KSi2As3 (C2/c) | HSE06 | calculated electronic band gap: 1.50 eV
FeB2O4 (I-42d) | r2SCAN+U | crystallographic density Dx: 3.59 g cm⁻³ | formation energy ΔEcp relative to the most competing phases: -3 meV/atom